Calculated properties

r²SCAN+rVV10 predicts that BiCuVO6 (space group #2) has a V/N of 13.0 Å³ per atom.
r2SCAN predicts that BaO (space group #148) has an electronic dielectric permittivity εel (r2SCAN meta-GGA) of 3.09. When BaO (Fm-3m) is measured, the electronic permittivity is 3.9 (square of refractive index).
r2SCAN gives Sr2SnWO6 (space group #190) a magnetic moment of 0.00 Bohr magnetons per atom.
HSE06 gives VO2 (space group #51) a formation energy per atom of -2.57 eV atom⁻¹. As measured, VO2 (P21/c) has a formation enthalpy of -714.1 kJ/mol, or -2.467 eV/atom (298 K).
r2SCAN predicts that Mg4Hf3VN8 (space group #166) (remark: the magnetic order is undecided) has a largest atomic magnetic moment of 0.86 μB, a saturation magnetic polarisation Js of 0.07 T, an absolute spin polarisation at the Fermi level of 100 % and an energy advantage of parallel spin alignment over the best alternative arrangement of 3 meV per magnetic atom.
PBEsol gives FeBeB2 (space group #38) a theoretical density of 4.99 g cm⁻³, a signed distance to the hull of all other phases (positive above) of 102 meV/atom and a DOS at EF of 0.26 per eV per atom.
r2SCAN gives CaFe2O4 (space group #1) a largest atomic magnetic moment of 3.65 μB and a saturation magnetic polarisation Js of 0.00 T. As measured, CaFe2O4 (Pnma) has an ordered moment of 4 μB (for Fe, 4.2 K).
r²SCAN+rVV10 gives Cu2MgGeTe4 (space group #121) a shear modulus μ of 21 GPa and a Young's modulus of 56 GPa.
r2SCAN gives Mn3AsPo2 (space group #194) (remark: the magnetic order is undecided) a largest atomic magnetic moment of 4.30 μB, a saturation magnetic polarisation Js of 0.34 T, an absolute spin polarisation at the Fermi level of 59 % and an energy advantage of parallel spin alignment over the best alternative arrangement of -46.1 meV per magnetic atom.
r²SCAN+rVV10 predicts that Sn2MoO7 (space group #14) has a magnetic moment of 0.00 Bohr magnetons per atom.
r²SCAN+rVV10 gives Mg2P2O6·10H2O (space group #8) a formation energy per atom of -1.45 eV atom⁻¹.
r2SCAN predicts that Fe3Co (space group P4/mmm) has a formation energy per atom of -0.12 eV atom⁻¹.